Calculated properties

rhombohedral Ba$_2$B$_3$S$_6$Cl [No. 155] was studied in HSE06, where its static k value equals 6.3.
Within r2SCAN+rVV10, NaLiI2 [Pmc21] is found to have a static k value of 4.4.
Within r²SCAN, orthorhombic KTaB$_2$O$_6$ [No. 31] is found to have a static k value of 11.6.
orthorhombic TlF [No. 57] was studied in r2SCAN+rVV10, where its static k value equals 20.1.
KAlSi2O6 [C2] was studied in r²SCAN, where its static k value equals 4.7. When KAlSi2O6 (leucite, I41/a) is measured, the static permittivity is 7.13 (radio frequency).
Within PBEsol, rhombohedral Na$_5$Si(PO$_4$)$_3$ [No. 155] is found to have a static k value of 10.6.
Within r²SCAN, orthorhombic YBiF$_6$ [No. 38] is found to have a static k value of 23.2.
Within r2SCAN+rVV10, orthorhombic CsClO$_2$ [No. 63] is found to have a static k value of 5.5.
Within HSE06, BiScO3 [C2/c] is found to have a static k value of 30.0.
Within r²SCAN, orthorhombic Sr$_3$Ca$_2$Au$_2$O$_8$ [No. 69] is found to have a static k value of 13.3.
Within r²SCAN, tetragonal InVO$_4$ [No. 88] is found to have a static k value of 20.0.
Within r2SCAN+rVV10, KCaBr3 [Cmcm] is found to have a static k value of 6.2.
orthorhombic CsAgBr$_2$ [No. 63] was studied in r²SCAN, where its static k value equals 8.9.
Within r2SCAN+rVV10, orthorhombic CdIBr [No. 59] is found to have a static k value of 12.5.
cubic Lu$_2$SnTe$_4$ [No. 227] was studied in r2SCAN+rVV10, where its static k value equals 17.3.
rhombohedral ScPa$_3$N$_6$ [No. 148] was studied in r²SCAN, where its static k value equals 35.7.
Within r²SCAN, rhombohedral BaCaTi$_2$O$_6$ [No. 146] is found to have a static k value of 47.9.
triclinic K$_2$(ClF$_4$)(HF$_2$) [No. 2] was studied in HSE06, where its static k value equals 6.1.
Within r2SCAN+rVV10, AgPbCl3 [R3c] is found to have a static k value of 15.9.
triclinic La$_{17}$Sc$_{15}$O$_{48}$ [No. 2] was studied in r²SCAN, where its static k value equals 34.4.
Within r²SCAN, BiAl(BO₃)₂ [C2, monoclinic] is found to have a static k value of 6.9.
Within r²SCAN, Sr2GaNbO6 [I4/m] is found to have a static k value of 29.8.
Within r2SCAN+rVV10, orthorhombic K$_2$SbF$_5$ [No. 63] is found to have a static k value of 6.9.
Within r²SCAN, orthorhombic BiTaO$_4$ [No. 20] is found to have a static k value of 12.2. When BiTaO4 (phase not stated) is measured, the static permittivity is 43.5 (ceramic, microwave frequency).
Within r²SCAN, monoclinic Na$_3$LiBe$_2$F$_8$ [No. 14] is found to have a static k value of 8.3.
Within r²SCAN, cubic GeNF [No. 198] is found to have a static k value of 8.6.
rhombohedral Mg$_4$As$_2$Se [No. 166] was studied in r2SCAN+rVV10, where its static k value equals 23.1.
rhombohedral KLaS$_2$ [No. 166] was studied in r²SCAN, where its static k value equals 11.9.
monoclinic BiAuO$_2$ [No. 15] was studied in r2SCAN+D4, where its static k value equals 12.9.
monoclinic Cs$_2$KBiBr$_6$ [No. 14] was studied in r2SCAN+rVV10, where its static k value equals 6.9.
Within r²SCAN, orthorhombic SrZn$_2$O$_3$ [No. 36] is found to have a static k value of 9.7.
Within HSE06, triclinic Na$_3$LiTi$_2$O$_6$ [No. 1] is found to have a static k value of 10.8.